{"compound": "niobium arsenide", "space_group": "I4_1md", "system": "(110)-oriented surface, film 6.1 angstroms in thickness", "method": "PBE", "vacuum work function [eV]": 3.79}
{"compound": "Sn2S3Se", "space_group": "Cm", "system": "nanosheet, layer count 2", "method": "PET-OMAD-S+D3(BJ) (machine-learned potential)", "cleavage energy Ecl [J/m²]": 0.54}
{"compound": "Si3Ge2Sn", "space_group": "P3m1", "system": "(11-20)-oriented surface, H-terminated 4.0 Å slab", "method": "HSE06@PBE", "electron affinity (EA) [eV]": 2.66}
{"compound": "SnGeSeTe", "space_group": "R3m", "system": "(11-20)-oriented surface, film 4.2 angstroms in thickness", "method": "PBE", "computed smallest direct gap [eV]": 1.078}
{"compound": "Si3Ge5", "space_group": "P-43m", "method": "r2SCAN", "Hill shear modulus [GPa]": 61.62, "VRH-averaged elastic modulus E [GPa]": 147.5, "ΔH_mix from the Fd-3m end members Ge and Si [meV atom⁻¹]": 12.02, "Poisson's ratio from the Hill-averaged bulk and shear moduli": 0.197, "empirical-model Hv [GPa]": 9.305, "isotropic aggregate VP [km/s]": 6.173}
{"compound": "indium monosulfide", "space_group": "P6_3/mmc", "system": "nanosheet, layer count 2", "method": "rev-vdW-DF2", "directional harmonic mean hole mass ⟨1/mh*⟩⁻¹ [m_e]": 3.302}
{"compound": "α-copper indium diselenide", "system": "(110)-oriented surface, film 6.2 angstroms in thickness", "method": "PBE+D3(BJ)", "computed VBM–CBM gap [eV]": 0.89, "expt.": "bulk CuInSe2 (I-42d): band gap 1.01 eV"}
{"compound": "Lu3InAl4O12", "space_group": "R3", "method": "HSE06@PBE", "computed VBM–CBM gap [eV]": 5.02}